Computed values

| compound | system | functional | remark | reactive adsorption energy from the gas (negative if exothermic) [eV] |
|---|---|---|---|---|
| Hf(MeCp)2Me(OMe) adsorbed on Si(100)-(2×1), with one Cl on each dimer atom | coverage 0.42 per nm², reacted: split into HfC13H17OCl (with Cl from the surface, unbound) and CH3 (on Si), 1 Hf-C bond opened | rev-vdW-DF2//r²SCAN+rVV10 | not checked against measurements; other products may be lower | -1.78 |
| CF2 adsorbed on bare hexagonal La2O3(0001) | coverage 0.83 per nm², reacted: split into CO (with O from the surface, on La) and 2 × F (on La), 2 C-F bonds opened | RPBE-D3//r²SCAN+rVV10 | not checked against measurements; other products may be lower | -4.10 |